DFT results

pristine NiAl (110) facet, intact adsorbed PH3, 1.08 nm⁻² coverage | r²SCAN on r²SCAN+rVV10 geometries | work function after adsorption: 4.14 eV
pristine C54 TiSi2(001), adsorbed atomic F, 0.64 nm⁻² coverage | r²SCAN on r²SCAN+rVV10 geometries (remark: the thin slab distorts; the surface is metastable, as it has a lower form) | work function after adsorption: 4.02 eV
bare Rh(111), adsorbed product of the step MoF6 → MoF5* + F*, coverage 1.01 per nm² | r²SCAN on r²SCAN+rVV10 geometries (remark: the product may have lower forms) | work function after adsorption: 5.89 eV
bare Cu(111) slab, reacted SiMeCl3 (split into CH3Cl2Si (on Cu) and Cl (on Cu)), 1.14 nm⁻² coverage | r²SCAN on r²SCAN+rVV10 geometries (remark: other products may be lower) | work function after adsorption: 4.84 eV
bare Ru(0001) slab, adsorbed atomic F, 0.99 nm⁻² coverage | r²SCAN on r²SCAN+rVV10 geometries | work function after adsorption: 5.18 eV
pristine TiN (100) facet, reacted Sn(NMe2)4 (split into C6H18N3Sn (on Ti) and C2H6N (on Ti)), 0.86 nm⁻² coverage | r²SCAN on r²SCAN+rVV10 geometries (remark: other products may be lower) | work function after adsorption: 2.99 eV
clean (010)-oriented NiSi surface (Pnma convention, b shorter than a and c), intact adsorbed CF, 0.89 nm⁻² coverage | r²SCAN on r²SCAN+rVV10 geometries (remark: the thin slab distorts; the surface is metastable, as it has a lower form; a bond of the surface opens) | work function after adsorption: 5.10 eV
Mo(110)-(2×1) with 0.5 ML of O in threefold hollow sites, reacted SiMe3Cl (split into C3H9Si (on O) and Cl (on Mo)), 0.89 nm⁻² coverage | r²SCAN on r²SCAN+rVV10 geometries (remark: other products may be lower) | work function after adsorption: 4.43 eV
p(2×2)-O/Ir(111) (0.25 ML, fcc hollow), reacted N2O (split into N2 (on Ir) and O (on Ir)), 0.98 nm⁻² coverage | r²SCAN on r²SCAN+rVV10 geometries (remark: other products may be lower) | work function after adsorption: 5.80 eV
bare RuAl(110), intact adsorbed SiBr4, coverage 1.00 per nm² | r²SCAN on r²SCAN+rVV10 geometries (remark: at best metastable, as a reacted form is lower) | work function after adsorption: 4.06 eV
clean CoSi2(111) with the surface stacking sequence Si/Co/Si, adsorbed atomic Br, 0.91 nm⁻² coverage | r²SCAN on r²SCAN+rVV10 geometries | work function after adsorption: 5.14 eV
bare Co(0001) slab, intact adsorbed MoO2Cl2, 1.19 nm⁻² coverage | r²SCAN on r²SCAN+rVV10 geometries (remark: partly dissociated, with a bond stretched by over 18%; at best metastable, as a reacted form is lower) | work function after adsorption: 5.15 eV
bare W(110), intact adsorbed acetone, coverage 0.88 per nm² | r²SCAN on r²SCAN+rVV10 geometries | work function after adsorption: 4.28 eV